Calculated properties

reaction 1/2 [RhCl(CO)2]2(g) + HCHO(g) → Rh(s) + 3 CO(g) + 1/2 H2(g) + HCl(g) by rev-vdW-DF2 (remark: this method missed its lab check, putting depositions too far uphill) -> reaction energy without zero-point or thermal corrections 2.01 eV, reaction Gibbs energy at 200 °C with all gaseous species at partial pressures of 1 bar -0.22 eV, reaction Gibbs energy at 300 °C with all gaseous species at partial pressures of 1 bar -0.63 eV, reaction Gibbs energy at 400 °C with all gaseous species at partial pressures of 1 bar -1.03 eV
reaction 2 MoO2Cl2(g) + 8 HCOOH(g) → Mo(s) + MoCl4(g) + 8 CO2(g) + 4 H2(g) + 4 H2O(g) by RPBE//rev-vdW-DF2 (remark: this method missed its lab check, putting depositions too far uphill) -> reaction energy without zero-point or thermal corrections -0.14 eV, reaction Gibbs energy at 200 °C with all gaseous species at partial pressures of 1 bar -4.84 eV, reaction Gibbs energy at 300 °C with all gaseous species at partial pressures of 1 bar -5.65 eV, reaction Gibbs energy at 400 °C with all gaseous species at partial pressures of 1 bar -6.48 eV